First-principles data

[r2SCAN+D3(BJ)] Al2As4BGa (R3m), Ge atom occupying a Ga lattice site (Ge_Ga), site fraction 1/4 (remark: doubtful: it includes the strain energy of another functional's geometry): energy of substitution = 1.58 eV
[DFT-r2SCAN] (0 1 0)-oriented BiInS2 surface (P21/m), t_film = 11.1 Å: surface energy = 0.29 J/m2
[DFT-PBEsol] (1 1 0)-oriented CoPt surface (I41/amd), t_film = 9.2 Å: surface energy = 2.49 J/m2
[AM05] PdNiCu2 (R-3m), (11-20) surface, 7.8 Å film: WF = 4.33 eV